DFT results

crystal	symmetry	case	theory	lowest optical phonon at the zone centre (negative if imaginary) [cm⁻¹]
B2 PdAl	Pm-3m	-0.5% biaxial strain in the (110) plane	PBE	220.9
HfTe2	-	2D sheet	PBEsol	99.22
Hf2ZrTiSi4	Pmm2	-	PET-MAD-S 1.6 (machine-learned potential)	37.97
ZnGeN2	R3m	-	optB88-vdW	127.8
Pb3S2Se	I4/mmm	-	PBEsol	27.58
HfZrS4	P2/m	-	PBE+D3(BJ)	63.58
AgO	P42/mmc	-1.6% biaxial strain in the (001) plane	PBEsol	115.5
SrCaCd4P4	C2/m	-	PET-OMAD-S (machine-learned potential)	55.49
LaTaSe4	Cmc21	-	PET-OMat-S (machine-learned potential)	-75.82
GaAlBi2	P-4m2	+2% uniaxial strain along [001]	PET-OMat-S+D3(BJ) (machine-learned potential)	32.58
InGa3N4	P6_3mc	+1.12% shear strain between [1-100] and [0001]	PBEsol	101.0
Al2AsSb	P-4m2	+2% uniaxial strain along [110]	PBE	80.82